| formula | space group | case | method | theoretical electronic band gap [eV] | measured |
|---|---|---|---|---|---|
| ordered Mg0.8Zn0.2S0.6Se0.4 | Cm | - | HSE06@PBE | 3.5 | - |
| HfZrTi2O8 | P2 | - | PBE0 | 5.0 | - |
| KCl | - | film with its surfaces parallel to the (110) planes, thickness ≈ 9 Å | r²SCAN | 5.2 | - |
| BaLa2HfO6 | - | film with its surfaces parallel to the (001) planes, thickness: approx. 9 Å, indexing: ordered cell, substitution: Y for outermost La | r2SCAN+rVV10 | 3.7 | - |
| RuSe2 | Pnnm | (100) surface, 12.3 Å film | HSE | 0.0 | bulk RuSe2 (pyrite, Pa-3): optical gap = 1.0 eV (polycrystal) |
| ordered ZnSe0.25S0.75 | P-43m | - | PBE+D3 | 1.9 | - |
| Cs2PbCdBr5Cl | P4/mmm | - | GGA-PBE | 1.5 | - |
| NbSnS4 | P2/m | freestanding sheet, 1L | GGA-PBEsol | 0.0 | - |
| ordered AlP0.5As0.5 | P3m1 | - | HSE06@PBE | 2.4 | - |
| InScAl2O6 | P21/c | - | r2SCAN+rVV10 | 2.8 | - |
| ordered Hg0.5Zn0.5S | P3m1 | (11-20)-oriented surface, 5.9 Å thick film | HSE06@PBE | 2.8 | - |
| ordered Si0.75Ge0.25O2 | C2 | - | HSE | 6.6 | - |